PBEsol run on ordered Hf₀.₂₅Zr₀.₅Ti₀.₂₅O₂ (space group I4̄) finished: E_f = -3.41 eV/atom
rev-vdW-DF2 run on YbGePI (space group R3m), 2D slab, 2-layer-thick film finished: mean nearest-neighbor separation = 2.766 Å, vertical distance between the top and bottom atoms = 12.98 Å, average interlayer spacing = 8.011 Å